Within transition-state theory on rev-vdW-DF2//r2SCAN+rVV10, the reaction O-H* + AlMe2(OiPr) → O-AlMe(OiPr)* + CH4 (AlMe2(OiPr) = isopropoxodimethylaluminium) at a full inhibitor layer of acetic acid (bound by AcOH + OH* → C2H3O2* + H2O; 3.4 per nm²) on a-SiO2 with an OH site density of 4.1 sites/nm² (cell footprint 1.45 nm², gas pressure set to 10 Pa) (remark: not checked against measurements; an unconfirmed saddle; one patch of a glass that a learned potential made; the separated products may be too high; the slab has a lower form; with estimated vibrations) is found to have a log10 of the net rate per site in s⁻¹, ignoring competing reactions (150 °C) of -0.9, a log10 of the net rate per site in s⁻¹, ignoring competing reactions (250 °C) of -1.3 and a log10 of the net rate per site in s⁻¹, ignoring competing reactions (350 °C) of -1.5. Within transition-state theory on r2SCAN+rVV10, the reaction O-H* + HfCl4 → O-HfCl3* + HCl on OH/NH-covered β-Si3N4(0001), with 6.0 OH nm⁻² and 6.0 NH nm⁻² (cell footprint 1.50 nm², gas pressure set to 10 Pa) (remark: this method missed its lab check on sticking probabilities; a lower path may exist; includes a surface proton's move; the slab has a lower form) is found to have a log10 of the net rate per site in s⁻¹, ignoring competing reactions (150 °C) of -6.3, a log10 of the net rate per site in s⁻¹, ignoring competing reactions (250 °C) of -2.9, a log10 of the net rate per site in s⁻¹, ignoring competing reactions (350 °C) of -2.2 and a log10 of the net rate per site in s⁻¹, ignoring competing reactions (450 °C) of -2.0.